Simulation summary

[r2SCAN+rVV10] amorphous HfO₂ with 6.7 OH/nm², H2O adsorbed on a full inhibitor layer of ethanol (bound by EtOH + OH* → C2H5O* + H2O; 5.9 per nm²), lateral cell area: 1.19 nm² (remark: one patch of a glass that a learned potential made; the reference surface relaxed to a lower form): shortest distance from the molecule's O to the surface's Hf = 2.37 Å, shortest distance from the molecule's H to the surface's O = 1.83 Å, sum of the Bader net atomic charges over the adsorbed molecule = 0.00 e